Computed values

With HSE06, we obtain for Cu2C2N2SeS (space group Pm) (remark: doubtful: it includes the strain energy of another functional's geometry) a ΔE_f of 0.18 eV/atom. With HSE06, we obtain for Ag6Au2In (space group Immm) a ΔE_f of -0.08 eV/atom. Calculations on B4N2PAs (space group P3m1) with revTPSS (remark: doubtful: it includes the strain energy of another functional's geometry) yield a ΔE_f of -0.01 eV/atom. With rVV10, we obtain for BiTaS4 (space group P2/m) a ΔE_f of -0.76 eV/atom. With PBEsol, we obtain for Th3P4-type La3S4 a ΔE_f of -2.26 eV/atom. Experimentally, it has a formation enthalpy of -2.48 eV/atom (298 K). Calculations on VNi (space group P4/mmm) with LDA yield a ΔE_f of -0.22 eV/atom. With LDA, we obtain for CaMgZn2Se4 (space group Imm2) (remark: doubtful: it includes the strain energy of another functional's geometry) a ΔE_f of -0.97 eV/atom. With r²SCAN+D3(BJ)-ATM, we obtain for C5H6N2S5 (space group P-1) a ΔE_f of -0.04 eV/atom.